Simulation summary

Formula, Symmetry, Method, Result
Au16Y15Sr, Fm-3m, r2SCAN, mass density 10.19 g/cc; formation energy with respect to competing phases 46 meV/atom; cohesive energy (E_coh) 4.60 eV/atom; density of states at the Fermi level 0.52 per eV per atom
AlCu2Ni3, P4mm, r2SCAN, mass density 8.21 g/cc; formation energy with respect to competing phases 32 meV/atom; cohesive energy (E_coh) 4.47 eV/atom; density of states at the Fermi level 0.42 per eV per atom
Pd5CaP2, Immm, r2SCAN, mass density 8.01 g/cc; formation energy with respect to competing phases 47 meV/atom; cohesive energy (E_coh) 4.39 eV/atom; density of states at the Fermi level 0.61 per eV per atom
Mg16CdAl12, I-43m, r2SCAN, mass density 2.38 g/cc; formation energy with respect to competing phases 28 meV/atom; cohesive energy (E_coh) 2.46 eV/atom; density of states at the Fermi level 0.31 per eV per atom
Ce3Te4, I-43d, r2SCAN, mass density 6.81 g/cc; formation energy with respect to competing phases -6 meV/atom; cohesive energy (E_coh) 4.77 eV/atom; density of states at the Fermi level 1.21 per eV per atom
Ca3WO6, R-3, r2SCAN+U, mass density 4.79 g/cc; formation energy with respect to competing phases -58 meV/atom
VBaTeO6, P-31c, r2SCAN, mass density 5.10 g/cc; formation energy with respect to competing phases 55 meV/atom; cohesive energy (E_coh) 5.12 eV/atom
C4H4N8, P21/c, r2SCAN, mass density 1.56 g/cc; formation energy with respect to competing phases 279 meV/atom; cohesive energy (E_coh) 4.73 eV/atom
Si2Te, Pmmn, r2SCAN, mass density 3.89 g/cc; formation energy with respect to competing phases 144 meV/atom; cohesive energy (E_coh) 3.80 eV/atom; density of states at the Fermi level 0.12 per eV per atom
LaAsS, Pnma, r2SCAN+rVV10, mass density 5.74 g/cc; formation energy with respect to competing phases -101 meV/atom; cohesive energy (E_coh) 5.38 eV/atom; density of states at the Fermi level 0.00 per eV per atom
FeIr8, I4/mmm, r2SCAN, mass density 20.98 g/cc; formation energy with respect to competing phases 38 meV/atom; cohesive energy (E_coh) 6.88 eV/atom; density of states at the Fermi level 0.87 per eV per atom
Ba6Al2O10, I4/m, r2SCAN+rVV10, mass density 5.55 g/cc; formation energy with respect to competing phases 53 meV/atom; cohesive energy (E_coh) 5.65 eV/atom